Computed values

| Crystal | Space group | System | Functional | Nearest-neighbour N–P distance, charge state 0 [Å] |
|---|---|---|---|---|
| In4AsP3 | P-43m | interstitial N, an ordered alloy | r2SCAN+rVV10 | 1.63 |